Simulation summary

According to r2SCAN, cubic NbPtGa (space group F-43m) has a rms displacement along one axis at 298 K (Nb) of 0.058 Å, a rms displacement along one axis at 298 K (Pt) of 0.059 Å and a rms displacement along one axis at 298 K (Ga) of 0.071 Å. At the r2SCAN level, triclinic Ca2Nb2O7 (calcium pyroniobate) (space group P-1) shows a rms displacement along one axis at 298 K (Ca) of 0.092 Å, a rms displacement along one axis at 298 K (Nb) of 0.076 Å and a rms displacement along one axis at 298 K (O) of 0.106 Å. At the r2SCAN level, tetragonal Ag2CuSbS4 (space group I-42m) shows a rms displacement along one axis at 298 K (Ag) of 0.190 Å, a rms displacement along one axis at 298 K (Cu) of 0.144 Å, a rms displacement along one axis at 298 K (Sb) of 0.102 Å and a rms displacement along one axis at 298 K (S) of 0.126 Å. At the r2SCAN level, triclinic Ba2Cu2GaF12 (space group P-1) shows a rms displacement along one axis at 298 K (Ba) of 0.101 Å, a rms displacement along one axis at 298 K (Cu) of 0.084 Å, a rms displacement along one axis at 298 K (Ga) of 0.082 Å and a rms displacement along one axis at 298 K (F) of 0.112 Å. According to r²SCAN+rVV10, trigonal BaMg2BiSb (space group P3m1) has a rms displacement along one axis at 298 K (Ba) of 0.106 Å, a rms displacement along one axis at 298 K (Mg) of 0.114 Å, a rms displacement along one axis at 298 K (Bi) of 0.102 Å and a rms displacement along one axis at 298 K (Sb) of 0.099 Å. According to r2SCAN, hexagonal Ba3Co(CN)3 (space group P6_3/m) has a rms displacement along one axis at 298 K (Ba) of 0.106 Å, a rms displacement along one axis at 298 K (Co) of 0.094 Å, a rms displacement along one axis at 298 K (C) of 0.099 Å and a rms displacement along one axis at 298 K (N) of 0.126 Å. At the r²SCAN+rVV10 level, cubic CaY2S4 (space group Fd-3m) shows a rms displacement along one axis at 298 K (Ca) of 0.114 Å, a rms displacement along one axis at 298 K (Y) of 0.108 Å and a rms displacement along one axis at 298 K (S) of 0.110 Å. According to r2SCAN, orthorhombic KMoO2(AsO4) (space group Pnma) has a rms displacement along one axis at 298 K (K) of 0.152 Å, a rms displacement along one axis at 298 K (Mo) of 0.078 Å, a rms displacement along one axis at 298 K (As) of 0.075 Å and a rms displacement along one axis at 298 K (O) of 0.107 Å. At the r2SCAN level, half-Heusler HfPdSn (space group F-43m) shows a rms displacement along one axis at 298 K (Hf) of 0.066 Å, a rms displacement along one axis at 298 K (Pd) of 0.069 Å and a rms displacement along one axis at 298 K (Sn) of 0.069 Å. According to r2SCAN, cubic USi3 (uranium trisilicide) (space group Pm-3m) has a rms displacement along one axis at 298 K (U) of 0.056 Å and a rms displacement along one axis at 298 K (Si) of 0.082 Å. At the r2SCAN level, hexagonal Mg3Sn (space group P6_3/mmc) shows a rms displacement along one axis at 298 K (Mg) of 0.125 Å and a rms displacement along one axis at 298 K (Sn) of 0.114 Å. According to r²SCAN+U, cubic Mn3B7O13I boracite has a rms displacement along one axis at 298 K (Mn) of 0.095 Å, a rms displacement along one axis at 298 K (B) of 0.067 Å, a rms displacement along one axis at 298 K (O) of 0.066 Å and a rms displacement along one axis at 298 K (I) of 0.090 Å.